* alpha-quartz SiO2, carbon-on-oxygen substitution next to an arsenic-on-silicon substitution, charge 0, spin 1/2, about C1 symmetry, nucleus: O with 1 C at 1.35 Å and 1 Si at 1.64 Å, 1.35 Å from the atom with the most spin: DFT-HSE06 principal ¹⁷O hyperfine value (smallest in size) -6.20 MHz, principal ¹⁷O hyperfine value (middle in size) -7.11 MHz, principal ¹⁷O hyperfine value (largest in size) -66.5 MHz, core-polarization part of the isotropic ¹⁷O hyperfine coupling 14.9 MHz
* monoclinic HfO2, cobalt in an interstitial position, charge 0, spin 1/2, about C1 symmetry, nucleus: O with 1 Co at 2.01 Å and 3 Hf at 2.12 to 2.16 Å, 2.01 Å from the atom with the most spin: DFT-HSE06 principal ¹⁷O hyperfine value (smallest in size) -10.2 MHz, principal ¹⁷O hyperfine value (middle in size) -11.5 MHz, principal ¹⁷O hyperfine value (largest in size) -24.3 MHz, core-polarization part of the isotropic ¹⁷O hyperfine coupling 2.55 MHz
* alpha-Al2O3 (space group R-3c, No. 167), missing aluminum atom next to a germanium-on-aluminum substitution, charge -1, spin 1/2, about C1 symmetry, nucleus: O with 3 Al at 1.87 to 1.99 Å, with the most spin: DFT-HSE06 principal ¹⁷O hyperfine value (smallest in size) 70.7 MHz, principal ¹⁷O hyperfine value (middle in size) 70.8 MHz, principal ¹⁷O hyperfine value (largest in size) -302 MHz, core-polarization part of the isotropic ¹⁷O hyperfine coupling 104 MHz
* InGaZnO4 (space group P2/m, No. 10), antisite zinc on the gallium sublattice next to antisite zinc on the gallium sublattice, Ga and Zn ordered in rows, charge +1, spin 3/2, about Cs symmetry, nucleus: O with 3 Zn at 2.00 to 2.01 Å, with the most spin: DFT-HSE06 principal ¹⁷O hyperfine value (smallest in size) 23.2 MHz, principal ¹⁷O hyperfine value (middle in size) 23.8 MHz, principal ¹⁷O hyperfine value (largest in size) -101 MHz, core-polarization part of the isotropic ¹⁷O hyperfine coupling 35.8 MHz